DFT results

* Mg2PdZn (P4/mmm), -0.5% uniaxial strain along [001]: revTPSS (remark: doubtful) mean carrier speed at the Fermi energy 9.776 10⁵ m/s
* cubic ZrN (Fm-3m), keeping the NbN lattice: revPBE (remark: doubtful) mean carrier speed at the Fermi energy 11.03 10⁵ m/s
* hcp Co (P6<sub>3</sub>/mmc), under biaxial strain of +1% in the (0001) plane: GGA-PBEsol (remark: doubtful) mean carrier speed at the Fermi energy 3.448 10⁵ m/s, strain energy 2.971 meV/atom
* cubic TaGe (Fm-3m), keeping the HfGe lattice: r²SCAN (remark: doubtful) mean carrier speed at the Fermi energy 5.804 10⁵ m/s
* tetragonal TiWN<sub>2</sub> (P4/mmm), keeping the TiNbN<sub>2</sub> lattice: GGA-PBE (remark: doubtful) mean carrier speed at the Fermi energy 6.144 10⁵ m/s
* hexagonal CoSe (P6<sub>3</sub>/mmc), uniaxial strain ∥ [0001]: +0.5%: GGA-PBEsol (remark: doubtful) mean carrier speed at the Fermi energy 3.192 10⁵ m/s
* CsCl-type LuAu, under biaxial strain of +3% in the (001) plane: GGA-PBEsol mean carrier speed at the Fermi energy 6.950 10⁵ m/s, mean in-plane stress (negative in compression) 4.009 GPa
* trigonal VTe<sub>2</sub> (P-3m1): GGA-PBE mean carrier speed at the Fermi energy 2.687 10⁵ m/s, maximum site-projected spin moment 0.916 μ_B
* orthorhombic Mo<sub>2</sub>RhPt (Pmm2), +1.6% biaxial strain in (100), no Poisson relaxation: r²SCAN (remark: doubtful) mean carrier speed at the Fermi energy 4.163 10⁵ m/s
* cubic Ga<sub>3</sub>Te (Fm-3m): PW91 (remark: doubtful) mean carrier speed at the Fermi energy 8.243 10⁵ m/s
* hcp Rh, uniaxially strained by +1% along [0001], zero transverse strain: revPBE (remark: doubtful) mean carrier speed at the Fermi energy 3.649 10⁵ m/s
* hcp Mg (P63/mmc): GGA-PBEsol (remark: doubtful) mean carrier speed at the Fermi energy 10.37 10⁵ m/s
* omega-phase Ti, P = 4 GPa: rev-vdW-DF2 mean carrier speed at the Fermi energy 2.386 10⁵ m/s
* L12 LuAl3 (Pm-3m), on the lattice of LuGa3: GGA-PBEsol (remark: doubtful) mean carrier speed at the Fermi energy 7.444 10⁵ m/s
* cubic Cr<sub>3</sub>Ge (Pm-3m): LDA (remark: doubtful) mean carrier speed at the Fermi energy 2.229 10⁵ m/s
* α-MnTe, uniaxially strained by +1% along [1-100], zero transverse strain: GGA-PBEsol mean carrier speed at the Fermi energy 2.875 10⁵ m/s, maximum site-projected spin moment 3.949 μ_B; vs observed: unstrained MnTe (NiAs type, P63/mmc): ordered moment 5 μB (for Mn)
* tetragonal Mn<sub>2</sub>CoPd (P4/mmm), uniaxial strain ∥ [001]: +1%: GGA-PBEsol mean carrier speed at the Fermi energy 3.281 10⁵ m/s, spin polarisation of the electronic states near the Fermi level 51.71 %, maximum site-projected spin moment 3.446 μ_B, strain energy 0.462 meV/atom, tension-positive uniaxial stress 1.189 GPa
* orthorhombic FeCoPdNi (Pmmm), under biaxial strain of +1.5% in the (100) plane: GGA-PBE (remark: doubtful) mean carrier speed at the Fermi energy 3.765 10⁵ m/s
* orthorhombic SnAsGe<sub>2</sub> (Pmm2), P = 2 GPa: GGA-PBEsol mean carrier speed at the Fermi energy 9.671 10⁵ m/s
* hexagonal GdYTe<sub>2</sub> (P-6m2), under biaxial strain of +2.4% in the (11-20) plane: GGA-PBEsol mean carrier speed at the Fermi energy 1.544 10⁵ m/s, maximum site-projected spin moment 6.988 μ_B, strain energy 12.54 meV/atom, mean in-plane stress (negative in compression) 2.885 GPa
* hexagonal MnS (P6<sub>3</sub>/mmc): GGA-PBE (remark: not the ground state; doubtful) mean carrier speed at the Fermi energy 3.181 10⁵ m/s
* tetragonal ordered InSb<sub>0.5</sub>P<sub>0.5</sub> (P4mm): r2SCAN+rVV10 mean carrier speed at the Fermi energy 4.820 10⁵ m/s
* tetragonal Nb<sub>2</sub>CN (P4/mmm), +4.5% [001]/[110] shear strain: GGA-PBEsol mean carrier speed at the Fermi energy 7.582 10⁵ m/s
* orthorhombic AlCu<sub>3</sub> (Pmm2): vdW-DF (remark: doubtful) mean carrier speed at the Fermi energy 9.508 10⁵ m/s
* hexagonal CuNi (P-6m2), P = 5 GPa: GGA-PBE mean carrier speed at the Fermi energy 3.413 10⁵ m/s
* Mn2SeTe (P3m1): GGA-PBE (remark: not the ground state) mean carrier speed at the Fermi energy 1.480 10⁵ m/s, maximum site-projected spin moment 4.313 μ_B
* hexagonal BaAu<sub>2</sub> (P6/mmm): r2SCAN+D3(BJ) mean carrier speed at the Fermi energy 7.501 10⁵ m/s
* L12 TiPd<sub>3</sub>: r²SCAN mean carrier speed at the Fermi energy 2.680 10⁵ m/s
* trigonal CoNiPBr (P3m1): r²SCAN mean carrier speed at the Fermi energy 3.150 10⁵ m/s, maximum site-projected spin moment 2.049 μ_B
* simple cubic Sb: GGA-PBEsol mean carrier speed at the Fermi energy 15.84 10⁵ m/s
* L12-ordered NiPd<sub>3</sub>, keeping the Al<sub>3</sub>Ni lattice: GGA-PBE (remark: doubtful) mean carrier speed at the Fermi energy 2.547 10⁵ m/s
* Cu2BiCl (R3m): GGA-PBE (remark: doubtful) mean carrier speed at the Fermi energy 7.559 10⁵ m/s